Calculated properties

La3Ta2N6 (space group I4/mmm), (103) surface plane, La-terminated, with 2 N beneath
functional: r²SCAN
isotropic part of the surface stress tensor (positive for tension): 2.2 N/m

ZnRe2O8 (space group P-3m1)
functional: r²SCAN+rVV10
electron affinity E_EA of the free-standing monolayer: 4.44 eV
monolayer thickness excluding van der Waals radii: 6.89 angstrom
layer strain upon isolation from the bulk: 0.3 %
bulk layer spacing d: 6.00 angstrom
minimum interatomic separation between neighbouring layers: 3.17 angstrom

NiPt5 (space group P4/mmm), (103) surface, ending in NiPt5 over NiPt5
functional: r²SCAN
surface energy γ: 1.72 J m-2

CaMnSb2 (space group P4/nmm), (001) surface, ending in half a plane of Sb over Ca
functional: r²SCAN+rVV10
work function φ: 4.76 eV

DyCoGa5 (space group P4/mmm), (101) surface plane, terminated by a half-occupied layer of Dy, with Ga beneath
functional: r²SCAN
Dy surface-atom displacement along the outward normal, referenced to the slab center: -0.07 angstrom

MnC2O4·2H2O (space group C2/c), (001) surface, ending in 2 O over CH2, from the bulk band edges
functional: r²SCAN+U+rVV10
ionization potential (IP): 6.92 eV

Bi2FeSbO8 (space group Cmmm)
functional: r²SCAN
DOS at the Fermi level (SOC included): 0.21 per eV per atom

ZrO2, Ga hopping between interstitial positions, monoclinic, q = +1
functional: HSE
remark: this method missed its lab check
energy barrier to migration along [1 0 1]: 2.57 eV

Cu4SiP8 (space group I41/a), S at the P position, crystallographic site 16f, atomic coordinates (0.09, 0.14, 0.37)
functional: r²SCAN with HSE06 band edges
emission FWHM at 300 K for hole capture in charge state 0: 0.37 eV

ordered Mg0.25Cd0.75Te (space group I-42m), Co at the Mg position, at the defect's most favorable μ limit
functional: r²SCAN+rVV10 with HSE06 band edges
energy of defect formation with the Fermi level at the gap centre: 0.45 eV

Y3ScAg4 (space group P4/mmm), (110) surface plane, Y3ScAg4-terminated, with Y3ScAg4 beneath
functional: r²SCAN
surface energy γ: 1.10 J m-2

Ba2Cu2Cd2S5 (space group C2/m), Cd on the Cu site
functional: r²SCAN with HSE06 band edges
E(3-/-) - E_VBM: 2.11 eV
E_CBM - E(3-/-): 0.08 eV

A15 Ta3Sn, (100) surface plane, terminated by a half-occupied layer of Ta, with Ta2Sn beneath
functional: r²SCAN
isotropic part of the surface stress tensor (positive for tension): 2.8 N/m

monoclinic LaTaO4 (space group P21/c), (001) surface, ending in O over La, from the bulk band edges
functional: HSE
electron affinity: 1.44 eV

Y2Ru4IrB4 (space group Fmmm), (111) surface plane, terminated by a half-occupied layer of Ru, with Y beneath
functional: r²SCAN
work function φ: 3.65 eV

Ag2NiO2 (space group C2/m), (11-2) surface plane, AgO-terminated, with Ni beneath
functional: r²SCAN
isotropic part of the surface stress tensor (positive for tension): 2.5 N/m